DFT results

- TaSi2 (tantalum disilicide) (P6_222), vacancy-mediated migration of Fe, substituting for Ta, as a complex with a vacant Ta site: PBEsol on r²SCAN geometries (remark: the same calculation in r2SCAN missed its lab check; an upper bound; a lower path may be missing) activation energy of diffusion at a fixed vacancy concentration 5.21 eV
- HfN (hafnium nitride) (Fm-3m), vacancy-mediated migration of Sn, substituting for N, as a complex with a vacant N site: PBEsol on r²SCAN geometries (remark: the same calculation in r2SCAN missed its lab check) activation energy of diffusion at a fixed vacancy concentration 2.92 eV
- MoC (molybdenum monocarbide) (P-6m2), vacancy-mediated migration of Ca, substituting for Mo, as a complex with a vacant Mo site: RPBE on r²SCAN geometries (remark: the same calculation in r2SCAN missed its lab check) activation energy of diffusion at a fixed vacancy concentration 2.24 eV
- AuAl2 (purple plague) (Fm-3m), vacancy-mediated migration of vanadium, substituting for Al, as a complex with a vacant Al site: RPBE on r²SCAN geometries (remark: the same calculation in r2SCAN missed its lab check) activation energy of diffusion at a fixed vacancy concentration 0.73 eV